First-principles data

[MACE-MPA-0 (machine-learned potential)] triclinic CuO4Sr (space group P-1, #2) (remark: doubtful: it relaxed to a cell whose proportions differ from the given one's by over 8%): bulk elastic modulus = 61 GPa
[DFT-PBEsol] cubic SnZr3 (space group Pm-3m, #221): bulk elastic modulus = 110 GPa
[MACE-MPA-0 (machine-learned potential)] orthorhombic Cl3K2Tl (space group Immm, #71): bulk elastic modulus = 18 GPa
[MACE-MPA-0 (machine-learned potential)] Cs2CdPb (space group Cmcm) (remark: doubtful: it relaxed to a cell whose proportions differ from the given one's by over 8%): bulk elastic modulus = 10 GPa
[SevenNet-0 (machine-learned potential)] monoclinic C2GaO2ScY2 (space group P2/m, #10): bulk elastic modulus = 123 GPa
[SevenNet-0 (machine-learned potential)] orthorhombic Ga3GeLa3 (space group Imm2, #44): bulk elastic modulus = 57 GPa
[HISS] Nb4AlGeC2 (space group P-6m2): bulk elastic modulus = 212 GPa
[DFT-PBEsol] orthorhombic B2Ni4PdPt (space group Amm2, #38): bulk elastic modulus = 243 GPa
[DFT-PBEsol] rock-salt KCl (space group Fm-3m): bulk elastic modulus = 19 GPa [experiment: bulk modulus = 18.4 GPa]
[DFT-PBEsol] orthorhombic CoNiSbSn (space group Pmma, #51): bulk elastic modulus = 139 GPa
[PET-MAD-S 1.6 (machine-learned potential)] monoclinic Ir3Mo8Nb4Rh (space group Cm, #8): bulk elastic modulus = 196 GPa
[DFT-HSE06] monoclinic KRhS2 (space group C2/m, #12): bulk elastic modulus = 73 GPa
[PET-OMat-S (machine-learned potential)] rhombohedral Ca3In3MgSr (space group R3m, #160): bulk elastic modulus = 31 GPa
[PET-OMat-S (machine-learned potential)] monoclinic As8Cd3Si4Zn (space group C2, #5): bulk elastic modulus = 60 GPa
[DFT-r2SCAN] CaNi3PdGa6 (space group Amm2): bulk elastic modulus = 117 GPa
[PET-OMAD-S (machine-learned potential)] tetragonal AuCaCuGe2 (space group I-4m2, #119): bulk elastic modulus = 81 GPa
[Stillinger-Weber (force field)] monoclinic Cd2Hg2S3Se2Zn (space group Cm, #8): bulk elastic modulus = 63 GPa
[DFT-r2SCAN] tetragonal FeHf2PtSb2 (space group I-42d, #122): bulk elastic modulus = 153 GPa
[r²SCAN+D3(BJ)] tetragonal H2KNa (space group P4/mmm, #123): bulk elastic modulus = 19 GPa
[MACE-MPA-0 (machine-learned potential)] tetragonal In2MgSc3 (space group P4/mmm, #123): bulk elastic modulus = 58 GPa
[MACE-MPA-0+D3(BJ) (machine-learned potential)] tetragonal AsNa10O8PTe2 (space group P-4m2, #115): bulk elastic modulus = 34 GPa
[MACE-MPA-0 (machine-learned potential)] TiNiCuAl (space group Imm2): bulk elastic modulus = 150 GPa
[rev-vdW-DF2] Ga2S5 (space group C2/m): bulk elastic modulus = 24 GPa
[DFT-PBEsol] Co2AgCu2Al5 (space group Cm): bulk elastic modulus = 137 GPa